Mn<sub>2</sub>Fe<sub>3</sub>Co<sub>2</sub>(110) slab [C2/m], 7.6 Å thick; r²SCAN; total magnetic moment per atom 2.84 μB per atom
ZrFe<sub>6</sub>Ge<sub>6</sub> [P6/mmm]; GGA-PBEsol (remark: not the ground state); total magnetic moment per atom 0.60 μB per atom
Sr<sub>2</sub>UNiO<sub>6</sub> [Fm-3m]; PBEsol+SOC; total magnetic moment per atom 0.20 μB per atom
Pd<sub>3</sub>Ni<sub>2</sub> [C2/c]; vdW-DF-C09; total magnetic moment per atom 0.50 μB per atom
Mg<sub>2</sub>RuIrZn<sub>2</sub> [Pm]; r²SCAN; total magnetic moment per atom 0.12 μB per atom
TiNi6Ge6 [P6/mmm], (10-11) surface, 11.3 Å film; r²SCAN; total magnetic moment per atom 0.03 μB per atom
EuFe2P2 [I4/mmm], (101) surface, 10.6 Å film; r²SCAN; total magnetic moment per atom 1.83 μB per atom
AgCo<sub>2</sub>NiF<sub>8</sub>(010) slab [Cmmm], 10.2 Å thick; r²SCAN (remark: not the ground state); total magnetic moment per atom 0.75 μB per atom
MoRu<sub>2</sub>, (0001)-oriented film, thickness ≈ 13 Å, Co substituted for the outermost Ru; PBEsol+SOC; total magnetic moment per atom 0.25 μB per atom
LaNi<sub>9</sub>In<sub>2</sub> [P4/mbm]; GGA-PBEsol; total magnetic moment per atom 0.10 μB per atom
MgNiN [P4/mmm]; PBEsol+SOC (remark: doubtful); total magnetic moment per atom 0.11 μB per atom
TiAgAuGa [P4/nmm]; GGA-PBEsol; total magnetic moment per atom 0.21 μB per atom
FePtNi<sub>2</sub>(100) slab [I4/mmm], 7.3 Å thick; GGA-PBEsol; total magnetic moment per atom 1.20 μB per atom
CoPtCu<sub>4</sub>(10-10) slab [P-3m1], 9.0 Å thick; GGA-PBEsol; total magnetic moment per atom 0.27 μB per atom
FeCoPt6 [Fm-3m]; rVV10; total magnetic moment per atom 0.87 μB per atom
ScMnPb [P-62m]; N12; total magnetic moment per atom 0.77 μB per atom